orthorhombic MoCo [Pmma] was studied in r2SCAN+rVV10, where its volume per atom equals 12.5 A^3/atom.
Within MACE-MPA-0 (machine-learned potential), orthorhombic TaTiW2 [Imm2] is found to have a K_0 of 232 GPa.
Within optB88-vdW, ZrPdSn [F-43m] (-1% biaxial strain in the (111) plane) is found to have a strain energy of 3.029 meV per atom and a ⟨σ_∥⟩ (tension positive) of -2.281 GPa.
Within LDA (VWN), orthorhombic NbRuRhPt [Pmmm] is found to have a DOS within ~0.2 eV of E_F of 0.563 states/eV per atom and an average electron speed at the Fermi level of 5.073 10⁵ m/s.
Within r2SCAN+SOC, Ta2TiN3 [Cm] is found to have a volume per atom of 10.4 A^3/atom.
tetragonal AgIn3 [P4/mmm] was studied in WC (remark: doubtful), where its DOS within ~0.2 eV of E_F equals 0.351 states/eV per atom.
Within LDA, Heusler TiRu2Sn [Fm-3m] is found to have a frequency of the lowest Γ-point optical mode (negative values denote imaginary frequencies) of 214.2 cm⁻¹.
monoclinic ScSbSe3 [P21/m] (+2% uniaxial strain along [100]) was studied in PET-OMAD-S+D3(BJ) (machine-learned potential) (remark: without LO-TO splitting), where its ω_max(Γ) equals 268 cm⁻¹.
Within HSE06, hexagonal GaAg3 [P-6m2] (on the lattice of AuAg3) is found to have a DOS within ~0.2 eV of E_F of 0.217 states/eV per atom.
Within PET-OMAD-S (machine-learned potential), rhombohedral MgCdSSe [R3m] is found to have a lattice thermal conductivity at 300 K, averaged over x, y and z of 7.590 W m-1 K-1, an in-plane (⊥ c) lattice thermal conductivity at 300 K of 8.449 W m-1 K-1, a κ_L,c(300 K) of 5.873 W m-1 K-1 and a lattice thermal conductivity (κ_xx + κ_yy + κ_zz)/3 at 300 K with one isotope per element of 7.788 W m-1 K-1.
Within EV93, BeAg2SiS4 [I-4] is found to have a harmonic mean of the directional hole effective masses of 1.057 m_e.
tetragonal MnAl [P4/mmm] (at 10 GPa) was studied in HSE06 (remark: doubtful), where its frequency of the lowest Γ-point optical mode (negative values denote imaginary frequencies) equals 324.0 cm⁻¹.
Within PET-OMAD-S (machine-learned potential), Ti4CSb2N [P-3m1] is found to have a K_0 of 150 GPa.
Within PET-MAD-S 1.6 (machine-learned potential), PbSi3CGe3 [Pmm2] (+2.4% biaxial strain in the (100) plane) is found to have a frequency of the lowest Γ-point optical mode (negative values denote imaginary frequencies) of 79.98 cm⁻¹.
tetragonal LiNi2P2 [I4/mmm] (+4.5% biaxial strain in the (001) plane, other dimensions held) was studied in r2SCAN, where its ⟨d_NN⟩ equals 2.401 Å, its minimum first-shell distance around P equals 2.239 Å and its longest center-to-vertex distance in the P coordination polyhedron equals 2.273 Å.
Within HSE06, monoclinic Ba2MgIn3 [Cm] is found to have a volume per atom of 33.1 A^3/atom.